| Compound | System | Theory | Remark | Segregation energy from an interstitial site in bulk WSi2 (negative if bound) (most stable site) [eV] |
|---|---|---|---|---|
| interstitial boron atom at the commensurate interface between tetragonal WSi₂(110) and the Ta-terminated (0001) surface of WC-type TaN | one solute atom per 0.71 nm², matched at 4:9 surface cells, rotated by 0.2°, TaN strained by 3.1% and 2.3% | DFT (r2SCAN) | not checked against measurements; an idealized interface, with no sites tried inside the TaN | -2.45 |